Calculated properties

Formula; Case; Functional; ¹⁴N HFC principal value Aii (lowest in magnitude) [MHz]; ¹⁴N principal hyperfine coupling constant (middle by magnitude) [MHz]; A(¹⁴N) principal value (largest in magnitude) [MHz]; Part of the ¹⁴N hyperfine constant a_iso due to core-electron spin polarization [MHz]
beta-silicon nitride; Cr_Si, charge 0, spin 1, about Cs symmetry, nucleus: N with 2 Si at 1.71 to 1.72 Å and 1 Cr at 1.84 Å, 1.84 Å from the atom with the most spin, mean of 2 alike; hybrid DFT (HSE06); -2.37; -4.54; -6.34; -0.14